DFT results

Compound	Space group	System	Functional	Remark	Result
interstitial H near the interface of HfO2/SiO2 on Si(110)	-	3.4 Å into the Si from interface 1, the upper (110) face of Si against SiO2, bonded to 2 Si at charge +1, bonded to 1 Si at charge -1	DFT-r2SCAN	one site in one model; a metastable level in HSE06; its depth differs with its charge; the same calculation in HSE06 missed its lab check	0/-1 trap level above the silicon valence band edge 0.69 eV
zinc-blende ZnSe	-	H-on-Se substitution, q = +1, with off-site relaxation of the hydrogen atom	DFT-PBEsol	-	interatomic distance from H to each of its 2 nearest Zn among the neighbours of H and of its original site 1.77 Å; longitudinal force constant between H and each of the 2 nearest Zn atoms neighboring it or its starting site 2.0 eV/Å²; interatomic distance between H and the 3rd through 4th nearest of the zinc atoms neighboring it or its unrelaxed position 3.56 Å; H–Zn bond-stretching force constant (3rd to 4th closest Zn atoms among the neighbours of H and of its original site) -0.1 eV/Å²
tetragonal ordered Mg₀.₅Zn₀.₅Se	#115	Na-on-Mg substitution, ordered phase of the alloy	DD-RSH-CAM	-	nearest-neighbor Na-Se distance (charge state +2) 2.71 Å; off-center displacement of Na (charge state +2) 1.91 Å; nearest-neighbor Na-Se distance (charge state +1) 2.70 Å; off-center displacement of Na (charge state +1) 1.92 Å
reaction Rh(acac)3* → Rh(acac)2* + acac* on Al/Rh-terminated RhAl(110)	-	acac: acetylacetonate	harmonic transition-state theory on optB88-vdW//rev-vdW-DF2	the same calculation in rev-vdW-DF2 missed its lab check on barriers; the barrier may be far too high, as the path may not begin at the reactant's lowest pose; DFT didn't follow the whole path	lg(k_fwd/s⁻¹) at 200 °C 4.4; lg(k_fwd/s⁻¹) at 300 °C 6.2; lg(k_fwd/s⁻¹) at 400 °C 7.4
O vacancy with added N near the interface of HfO2/SiO2 on Si0.75Ge0.25(001) strained to Si	-	in a-SiO₂, 0.1 Å from Si₀.₇₅Ge₀.₂₅/SiO₂ interface 1 at the top Si₀.₇₅Ge₀.₂₅(001) surface	DFT-HSE06	one site in one model	total spin moment in charge state -1 0.00 μB; N–Si bond length, the shortest bond of the N atom, in charge state -1 1.620 Å; IAO atomic charge of N for the defect in charge state -1 -1.16 e
clean, fully strained Si₀.₇₅Ge₀.₂₅(001)-2×1, lattice-matched in plane to Si (strain −1.0%)	-	reaction Sn (adatom) + Si (top layer) → Sn (top layer) + Si (adatom) (an adatom's exchange into the top layer), 2.36 nm² slab cell	r2SCAN+rVV10	its electronic state is in doubt; one random arrangement of the alloy	ΔZPE‡ -0.02 eV
reaction WO2Cl2* + Si* → WO2Cl* + SiCl* on Si-terminated tetragonal WSi2(112) precovered with 12.9 O per nm²	-	simulation cell of 1.24 nm² in the surface plane	harmonic transition-state theory on r2SCAN+rVV10//rev-vdW-DF2	the same calculation in rev-vdW-DF2 missed its lab check on clean surfaces' barriers; the surface itself rearranges; the layer rearranges into a higher form than its reference, and a lower one may exist; an adsorbed state may be short-lived; the barrier may be far too high, as the path may not begin at the reactant's lowest pose; may include a further rebuilding of the surface; only an estimate, as no saddle converged	log₁₀(k_−1/s⁻¹), reverse step, per site with θ = 1 for each reacting adsorbate, T = 300 °C -27.3
α-Al₂O₃(0001) (hydroxylated, bridging OH: 15.3 nm⁻²)	-	band of the C-C stretch of CH3 bonded to C (mixed with the C-C stretch of C bonded to three C and Ru; skeletal bend at Ru bonded to six C and O; the lower in wavenumber of 2 such; one mode per cell) at the reacting site after the step Ru(dmbd)(CO)3 → Ru(dmbd)(CO)2* + CO (dmbd = 2,3-dimethylbutadiene), lateral cell size 1.4 nm²	rev-vdW-DF2	the product may have lower forms	average length of the stretching bonds 1.504 Å
Ir(CH₃)₄F₂···Al(CH₃)₂F product complex formed by gas-phase ligand exchange between Ir(CH₃)₃F₃ and Al(CH₃)₃	-	S = 1/2	PBE0-D3(BJ)//ωB97X-D3(BJ)	not checked against measurements; strong spin-orbit coupling is left out	ΔH(298 K) relative to separated reactants -295.1 kJ mol⁻¹
amorphous In-Ga mixed oxide with a molar In-to-Ga ratio of 1:2	-	O atom (bonded to 1 In and 2 Ga at 1.83 to 2.09 Å) (the highest in coupling of 3 such), pristine structure from quench run 6	LAK on r2SCAN geometries	such values missed their lab check; a learned potential made the glass	¹⁷O QCC (C_Q) 5.36 MHz
MoO2Br2 adsorbed on Si-terminated Mo3Si(110) precovered with 8.9 Si per nm²	-	1.35 nm² cell	rev-vdW-DF2	this method missed its lab check on clean surfaces	adsorption energy E_ads (negative = bound) -2.68 eV
Sc(N(CH3)2)3 adsorbed on Al/Sc-terminated Al3Sc(111) precovered with 10.3 Sc per nm²	-	simulation cell of 2.03 nm² in the surface plane	rev-vdW-DF2	-	net Bader charge of the adsorbate -0.86 e; ΔWF on adsorption -0.62 eV; highest harmonic wavenumber of the adsorbate 2978 cm⁻¹
hexagonal La₂O₃	-	N-on-O substitution paired with a N-on-O substitution, charge -1, spin 1/2, on the O site with 6 La at a mean 2.73 Å and the O site with 4 La at a mean 2.39 Å, about Cs symmetry, nucleus: O with 4 La at 2.37 to 2.45 Å, 3.07 Å from the atom with the most spin	DFT-HSE06	this charge is never the stable one	isotropic hyperfine interaction with the oxygen-17 nucleus -3.22 MHz; uniaxial hyperfine constant b of the oxygen-17 nucleus (A∥ = a + 2b) -3.04 MHz; ¹⁷O nuclear quadrupole coupling e²Qq/h -0.55 MHz; asymmetry of the EFG tensor 0.33; Voronoi spin population of the atom 0.020 electrons; site-projected net spin of s character (PAW sphere) 0.001 electrons
rock-salt PbSe	-	N-on-Se substitution	HSE06 + a hydrogenic model with r2SCAN's band mass	spin-orbit coupling matters here, and is left out; this method missed its lab check	charge-state transition level (0/-) referenced to the VBM 0.00 eV; charge-state transition level (0/-) under the CBM 0.72 eV
amorphous SiO₂ carrying 2.1 O-bound trimethylsilyl groups and 2.1 OH on each square nanometer	-	etch step (*O)3Si(OH) + HF(g) + NH3(g) → (*O)2SiF(OH) + *OH + NH3(g) (HF breaking the Si-O back bond, with NH3 as the proton's relay), reaction site: Si, initial bonds to O: 1.60, 1.61, 1.62 and 1.65 Å, bond broken: 1.61 Å, cell area: 1.45 nm²	HSE06-D3(BJ)//r2SCAN+rVV10	not checked against measurements; one patch of a glass that a learned potential made; one site of one small amorphous model	E_rxn (non-interacting products minus non-interacting reactants) 0.86 eV; net energy change from separated reactants to separated products at the best site located -0.87 eV; adsorbed product complex energy with respect to the isolated reactants 0.27 eV
the reaction Ti(N(CH3)2)2Cl2* + Si* → Ti(N(CH3)2)2Cl* + SiCl* on Si-terminated C49-TiSi2(021) (axes a < c < b)	-	-	harmonic transition-state theory on optB88-vdW//rev-vdW-DF2	the same calculation in rev-vdW-DF2 missed its lab check on barriers	log10 of the forward rate coefficient in s⁻¹ per surface site at 200 °C, for unit coverages of the reactants 5.8; log10 of the forward rate coefficient in s⁻¹ per surface site at 300 °C, for unit coverages of the reactants 6.9; log10 of the forward rate coefficient in s⁻¹ per surface site at 400 °C, for unit coverages of the reactants 7.6; log₁₀(k_−1/s⁻¹), reverse step, per site with θ = 1 for each reacting adsorbate, T = 300 °C 5.7
monoclinic HfO₂	#14	F-on-O substitution paired with a Nb-on-Hf substitution, charge -1, spin 1/2, on the O site with 3 Hf at a mean 2.08 Å, about C1 symmetry, nucleus: Hf with 7 O at 2.01 to 2.29 Å, 4.01 Å from the atom with the most spin	r2SCAN on HSE06 geometries	hardly checked against measurements for such a metal; this charge is never the stable one; the isotropic part lacks core polarization	isotropic hyperfine coupling constant of ¹⁷⁷Hf 6.10 MHz; ¹⁷⁷Hf anisotropic hyperfine parameter b (A∥ = a + 2b) 0.19 MHz
hexagonal GaN	-	Li-on-Ga substitution paired with a Mn-on-Ga substitution, charge +1, spin 1/2, about Cs symmetry, nucleus: Ga with 4 N at 1.92 to 2.00 Å, 3.17 Å from the atom with the most spin, mean of 2 alike	r2SCAN on HSE06 geometries	the ground state is unsure; may not be the lowest state of this charge; may be spin-contaminated; the isotropic part lacks core polarization; in a test radical the isotropic part was over 25% off the all-electron value	⁶⁹Ga isotropic hyperfine coupling 68.2 MHz; Ga-69 dipolar hyperfine constant A_dip (A∥ = A_iso + 2A_dip) 5.19 MHz
Al8SbAs7	F-43m	Sn on Sb's site, an ordered alloy	DFT-r2SCAN	-	Q_Bader(Sn), q = -1 -2.18 e
single Rh_Si defect 1.9 Å beneath the Si-terminated PtSi(011) surface	-	b < a < c setting	BEEF-vdW on rescaled rev-vdW-DF2 geometries	the same calculation in rev-vdW-DF2 missed its lab check on pure metals	Rh_Si defect formation energy with chemical potentials from solid Rh and solid Si 1.29 eV; impurity segregation energy, E(this site) − E(same site type 5.1 Å deep) -0.13 eV
amorphous Ga-Zn oxide (Ga:Zn = 1:2)	-	O atom (bonded to 1 Ga and 3 Zn; 3.04 Å from the defect) at interstitial H (charge -1; as H on metal; nearest metals Zn at 1.7 Å, Zn at 1.8 Å, Zn at 2.7 Å, Zn at 3.0 Å and Zn at 3.3 Å)	DFT-r2SCAN	not checked against measurements; a learned potential made the glass; usually not the lowest form at this charge; includes a lasting rearrangement of the glass; without the cell's charged background, about 0.2 eV higher per unit of positive charge; with the core hole its sign may differ	initial-state O 1s core-level shift (CLS) from the mean O binding energy in the defect-free film -0.09 eV; defect-induced initial-state shift in the O 1s binding energy of the same atom -0.07 eV
substitutional Ta on the Ti site in amorphous Ti₃₅Al₁₅N₅₀	-	averaged over sites	DFT-r2SCAN	a learned potential made the glass	QB(Ta) 1.89 e; Bader region volume of the Ta atom 13.7 Å³; magnetic moment on Ta 0 μB; separation of the tantalum atom from its closest neighbor 1.99 Å
H₂ on hydroxylated bixbyite Y₂O₃(111) with 3.1 bridging OH per nm²	-	molecular adsorption, coverage 0.52 nm⁻²	r2SCAN+rVV10	-	deformation energy of the surface 0.00 eV; E_def(adsorbate) 0.00 eV; adsorbate-slab interaction energy, excluding deformation energies -0.14 eV; nonlocal dispersion contribution to the adsorption energy -0.05 eV; change in zero-point energy upon adsorption 0.08 eV; highest harmonic vibrational frequency of the adsorbate 4279 cm⁻¹
2H-AlN	-	C-on-N substitution paired with a Si-on-Al substitution, q = +1, point group Cs	RPBE at r2SCAN's lattice	-	carbon–silicon bond distance in the defect center 1.821 Å; mean separation of the defect's silicon atom from 3 neighbouring nitrogen atoms 1.788 Å
Al3Hf	I4/mmm	free-standing 0.48 nm diameter [110] nanowire, D022 structure, 6 atoms per repeat, as Al4Hf2, in a competing spin state with moments of up to 0.46 μB that sum to 0.89 μB	DFT-r2SCAN	partly reconstructed from the ideal cut; magnetic here, unlike the bulk, perhaps spuriously	energy per 6-atom cell relative to the spin state with moments of up to 0.46 μB summing to 0.89 μB 0.001 eV
monoclinic ZrO2	P21/c	Cl on O's site next to Sc on Zr's site, charge -1, spin 1/2, on the O site with 3 Zr at a mean 2.09 Å, about C1 symmetry, nucleus: Cl with 1 Sc at 2.40 Å, 2 Zr at 2.44 to 2.56 Å and 3 O at 2.69 to 2.74 Å, part of the defect, 2.44 Å from the atom with the most spin	DFT-HSE06	the isotropic part lacks core polarization; in a test radical the isotropic part was over 25% off the all-electron value	a_iso(³⁵Cl) -2.25 MHz; anisotropic HFCC b for ³⁵Cl (A∥ = a_iso + 2b) 0.42 MHz
inward diffusion of H at the Pt(111) surface	-	the most weakly bound atom of an adsorbed layer of 10.6 H atoms/nm² (5 per cell), with the others left on the surface, from its most stable site on the surface to that up to 2.15 Å deep, no tunneling	RPBE + harmonic transition-state theory on rescaled rev-vdW-DF2 geometries and vibrations	not checked against measurements	log₁₀ rate constant (s⁻¹) at 200 °C 4.9; log₁₀ rate constant (s⁻¹) at 300 °C 6.3; log₁₀ rate constant (s⁻¹) at 400 °C 7.3
tetragonal Mo1 Si2	#139	interstitial H diffusion, slowest axis [001], without tunneling correction	RPBE + harmonic transition-state theory on rescaled r2SCAN geometries and vibrations	not checked against measurements	log₁₀ D (D in m²/s) at 100 °C -15.6; log₁₀ D (D in m²/s) at 400 °C -11.0; log₁₀ D (D in m²/s) at 800 °C -8.9; diffusion activation energy Q (from the slope of the Arrhenius plot at 400 °C) 0.76 eV; log₁₀[D₀/(m² s⁻¹)] at 400 °C -5.3
(110)-oriented CuCl surface	-	ligand transfer Cl* + Hdmae → dmae* + HCl (dmae = 2-dimethylaminoethoxide), which hands dmae to a top Cu atom (originally bonded to 3 Cl), lateral cell area of 1.60 nm²	r2SCAN+rVV10	the saddle may be that of another motion; the whole slab distorted, so it may not be the real surface	ΔZPE of the transition state relative to the separated reactants -0.12 eV
rutile TiO₂	#136	Tc-on-Ti substitution, net magnetization 3 μB (q = -2), 4 μB (q = -3)	HISS	a lower electronic state was found; the carrier changes its orbital on the way; depends on the cell's size; from an extrapolated curve; such barriers missed their lab check, and real ones can be far lower	classical barrier for electron capture at charge state -2 (configuration-coordinate diagram) 0.01 eV
vapor-phase conversion of SnH₂(CH₃)₂ and SiH₄ into SnH₃(CH₃) and SiH₃CH₃ by exchange of ligands	-	-	ωB97M-V//ωB97X-D3(BJ)	not checked against measurements	singlet TS enthalpy relative to isolated reactants (T = 298 K) 262.6 kJ mol⁻¹
P21/c monoclinic phase of HfO₂ with Gd dopants at 6.25% of cation sites and charge-neutralizing O vacancies at 1.56% of sites	-	εxx = εyy = +2% referred to the polar phase's (111) plane, this phase's own lowest-energy orientation, one SQS realization, Hf₃₀Gd₂O₆₃	HSE06 on r2SCAN+rVV10 geometries	not checked against measurements	energy difference from the polar Pca2_1 film, E − E_film(Pca2_1) 11.0 meV per formula unit